DFT results

crystal & system & functional & remark & trap depth E$_{c}$ − E$_{t}$ (+2/0) [eV] & trap level E$_{t}$ − E$_{v}$ (+2/0) [eV] \\
\hline
self-trapped holes (a peroxide at charge +2) in amorphous Ga-Zn oxide (Ga:Zn = 1:1) & mean over sites at the top of the valence band & HISS & a learned potential made the glass; not checked against measurements, and a related check on crystals missed & 2.67 & 1.19 \\